r2SCAN run on Mg8Pt6Sb (No. 148) finished: ε2 at 0.5 eV excluding the intraband (Drude) term = 102, ε2 at 0.75 eV excluding the intraband (Drude) term = 61, ε2 at 1 eV excluding the intraband (Drude) term = 37, ε2 at 1.25 eV excluding the intraband (Drude) term = 22, ε2 at 1.5 eV excluding the intraband (Drude) term = 17, ε2 at 2 eV excluding the intraband (Drude) term = 14
r2SCAN run on Hf6BBi2 (No. 189) finished: ε2 at 0.5 eV excluding the intraband (Drude) term = 30, ε2 at 0.75 eV excluding the intraband (Drude) term = 34, ε2 at 1 eV excluding the intraband (Drude) term = 34, ε2 at 1.25 eV excluding the intraband (Drude) term = 29, ε2 at 1.5 eV excluding the intraband (Drude) term = 25, ε2 at 2 eV excluding the intraband (Drude) term = 22